## IrMgO$_{4}$ (P2/c)
r2SCAN meta-GGA results
mean surface energy of the equilibrium morphology: 1.022 J/m^2
relative area of the most exposed facet family in the Wulff construction: 29 %
flatness of the Wulff construction: 1.04
elongation of the equilibrium morphology: 1.37
sphericity of the Wulff shape: 0.91
formation energy ΔE$_{f}$ for a 5 nm crystallite: -1.368 eV/atom